DFT results

perfect fcc lattice of copper, pulled normal to (410) at 0 K with the lateral lattice held and no shear, in its smallest cell, which allows no slip | r2SCAN (remark: not checked against measurements) | ideal strength in tension, taken as the highest normal stress 25.0 GPa